Computed values

Compound	System	Theory	Remark	Work function (6.0 per nm²) [eV]	Mean Bader charge per adsorbate (6.0 per nm²) [e]
layer of adsorbed (CH3)3CN on silicon-terminated Mo5Si3 (110)	1.01 nm² cell	rev-vdW-DF2	the surface itself rearranges; at best metastable in rev-vdW-DF2; a forced packing, past saturation	3.98	-1.18